Calculated properties

Formula, Space group, Functional, Remark, net spin moment [Bohr magnetons per atom]
lithium europium bromide (LiEuBr3), "Pnma, no. 62", r2SCAN meta-GGA, the magnetic order is undecided, 1.4
tetragonal tungstia, "P4/nmm, no. 129", r2SCAN meta-GGA, -, 0.0
Sc5As3P, P63/mcm, r2SCAN meta-GGA, the magnetic order is undecided, 0.2
monoclinic dibarium titanate, -, r2SCAN meta-GGA, -, 0.0